Compound & Symmetry & Case & Method & ¹⁷O quadrupolar coupling constant C$_{Q}$ [MHz] & Voronoi spin population of the atom [electrons] \\
\hline
monoclinic HfO$_{2}$ & P2$_{1}$/c & Os$_{Hf}$, charge 0, spin 1, about C1 symmetry, nucleus: O with 1 Os at 2.01 Å and 2 Hf at 2.11 to 2.16 Å, 2.01 Å from the atom with the most spin & r2SCAN on HSE06 geometries & -4.43 & 0.096 \\